First-principles data

Within r²SCAN+SOC, a substitutional carbon impurity at the nitrogen site (next to 3 Hf and 3 Zr) in ordered Hf$_{0.375}$Zr$_{0.625}$N (R$\bar{3}$m, rhombohedral) (1 of 16 replaced) is found to have an average DOS within approximately ±0.4 eV of the Fermi level of 0.297 states/eV per atom. Within DFT-PBEsol, CaGaI$_3$ (C2/m, monoclinic) is found to have an atomic volume of 39.0 Å^3/atom. Within DFT-r2SCAN, the neutral gold vacancy (site 3 of 3) in La$_2$Au$_4$GaSi$_3$ (P$\bar{4}$m2, tetragonal) (simulation box of 30 atoms) is found to have an average displacement of first-nearest-neighbor atoms away from the defect site of -0.316 angstrom and a displacement d$_{max}$ of the most displaced host atom of 0.673 angstrom. ordered AgTe$_{0.5}$S$_{0.5}$ (Pc, monoclinic) was studied in optB88-vdW, where its computed maximum bandgap in the neighbourhood of the Fermi energy equals 0.326 eV and its computed energy gap between occupied and unoccupied states equals 0.326 eV.